DFT results

Calculations on Fe4Co3Pt in No. 123 with GGA-PBE yield an E_f of -0.1 eV/atom.